Calculations on Sn substituting for Ga in Y4Cu2ZnGa [R-3m] (1 in 4) with PET-OMat-S (machine-learned potential) yield a substitution energy E_sub of -0.16 eV. Calculations on Ag2SiTe3 [Cm] with r2SCAN meta-GGA yield a calculated bandgap energy of 0.00 eV. Calculations on Pt substituting for Sb in Sb2Se2Te [R-3m] (1 in 26) with rVV10 (remark: doubtful) yield a net spin magnetic moment per cell of 0.497 μ_B and a maximum spin magnetic moment on a single atom of 0.115 μ_B. Calculations on the (110) facet of MnAu2Ga [Fm-3m] (8.9 Å thick layer) with DFT (PBEsol) yield a surface energy per unit area of 1.03 J/m2. With DFT (PBEsol), we obtain for a germanium atom occupying a phosphorus lattice site (site 3 of 3) in In5GaP3As3 [Pmm2] (1-in-6 replacement) (remark: doubtful) a substitution energy E_sub of 1.19 eV. Calculations on a calcium atom occupying a zirconium lattice site in cubic zirconium mononitride (1-in-27 replacement) with r2SCAN meta-GGA yield an average DOS within approximately ±0.4 eV of the Fermi level of 0.293 states/eV per atom. With HSE06 hybrid DFT, we obtain for Mg3RhAg2 [P-3m1] (remark: doubtful: it includes the strain energy of another functional's geometry) a ΔHf of -0.36 eV atom⁻¹. Calculations on a (010) surface slab of TiRh2 (≈8 Å thick, Rh → Ni substitution at the outermost Rh sites) with HISS yield an average DOS within approximately ±0.2 eV of the Fermi level of 0.477 states/eV per atom. Calculations on a copper atom occupying an iridium lattice site in IrRh [R-3m] (1-in-16 replacement) with r²SCAN+rVV10 (remark: doubtful: it includes the strain energy of another functional's geometry) yield a substitution energy E_sub of 0.19 eV. Calculations on a gallium atom occupying a mercury lattice site (site 3 of 3) in Hg3Zn3SeTe5 [Pm] (1-in-6 replacement) with r²SCAN+D3(BJ)-ATM (remark: doubtful) yield a substitution energy E_sub of 0.35 eV. With r²SCAN+rVV10, we obtain for a sheet of MgPbBr4 [P2/m] (1 layer) a hole effective mass mh* harmonically averaged over directions of 0.867 mₑ. Calculations on Pd3NiSb8 [R-3] with OFR2 (remark: doubtful: it includes the strain energy of another functional's geometry) yield a ΔHf of -0.31 eV atom⁻¹.